r2SCAN with HSE06 band edges gives crystalline Hf<sub>3</sub>Nb/a-ZrO<sub>2</sub>, with 2 interfacial O atoms per nm² (remark: a learned potential made the glass; doubtful) a hole barrier of 4.294 eV.